Computed values

Pd-Fe compound PdFe in #166 by EAM (force field) => elastic stiffness constant C44 46.04 GPa, Hill-averaged Poisson ratio 0.361, isotropic aggregate VP 4.888 km/s, polycrystalline transverse sound velocity 2.282 km/s, elastic-constant Debye temperature TD 323.1 K